1. LaPdGaGe2 [I-4m2]: DFT (r2SCAN) ε′(633 nm) 2.4, absorptive part ε_2 of the complex permittivity for 633 nm light 22
2. C3Sc2V2 [C2/m, #12]: DFT (r2SCAN) ε′(633 nm) 1.8, absorptive part ε_2 of the complex permittivity for 633 nm light 16
3. Au3Ba2BiIn4 [P-4m2, #115]: DFT (r2SCAN) ε′(633 nm) -4.8, absorptive part ε_2 of the complex permittivity for 633 nm light 18
4. CrMo4V5 [P4/mmm, #123]: DFT (r2SCAN) ε′(633 nm) 2.4, absorptive part ε_2 of the complex permittivity for 633 nm light 28